First-principles data

Al2O3 layer on the 4H-SiC(0001) surface, Al atom (bonded to 1 H at 1.76 Å and 4 O at 1.78 to 1.96 Å; bonded to the added H; 1.6 Å into the amorphous Al2O3 from the interface at the Si face (0001) of 4H-SiC) at interstitial H (charge -1; 2.8 Å into the amorphous Al2O3 from the interface at the Si face (0001) of 4H-SiC) in a stack; HSE06 (remark: one small model of the interface; includes a wider rearrangement of the stack; atoms move off their sites); intrinsic-atomic-orbital (IAO) charge of Al (ground state): 1.23 e
Al2O3 on (0001)-oriented GaN, Al atom (bonded to 5 O at 1.81 to 1.92 Å; 2.3 Å from the defect's centre; 4.4 Å into the amorphous Al2O3 from the interface at the Ga face (0001) of GaN) at interstitial H (charge +1; 5.3 Å into the amorphous Al2O3 from the interface at the N face (000-1) of GaN) in a stack; HSE06 (remark: one small model of the interface; the glass has partly ordered; includes a wider rearrangement of the stack); intrinsic-atomic-orbital (IAO) charge of Al (ground state): 1.35 e